| Compound | Case | Theory | Remark | Cu 2p core-level binding energy shift relative to substitutional Cu on the Hf site in charge state -3 [eV] | Initial-state contribution to the Cu 2p core-level shift relative to substitutional Cu on the Hf site in charge state -3 [eV] | Cu 2p XPS shift due to final-state effects (referenced to copper substituting for hafnium in the -3 charge state) [eV] |
|---|---|---|---|---|---|---|
| baddeleyite-type HfO₂ | copper interstitial neighboring lutetium on the hafnium site, charge -2, atom: Cu with 4 O at 1.96 to 2.38 Å, 4 Hf at 2.55 to 2.79 Å and 1 Lu at 2.60 Å, part of the defect | r2SCAN ΔSCF | such values missed their lab check, which had only other elements | 2.14 | 2.78 | -0.64 |